Simulation summary

- alpha-cristobalite SiO$_{2}$ (101) surface carrying 4.9 × 10¹⁴ single silanols/cm², band of the symmetric C-H stretch of CH3 bonded to N (6 modes per cell) at the reacting site after the step B-O-H* + Hf(NMe2)4 → B-O-Hf(NMe2)3* + HNMe2 (earlier: BCl3 binds at O-H and loses Cl as HCl, then H2O replaces the grafted group's Cl with OH, releasing HCl (twice)), 1.6 nm² cell: r2SCAN+rVV10 (remark: not checked against measurements; the product may have lower forms) IR intensity per cell with the field normal to the surface 180 km/mol